r2SCAN+rVV10 with HSE06 band edges predicts that Im-3m V(100) on Pnma LaAsTe(101) (remark: this method failed a lab check: a barrier's change between two metals on one substrate) has an electron barrier of 0.241 eV and a hole barrier of 0.214 eV.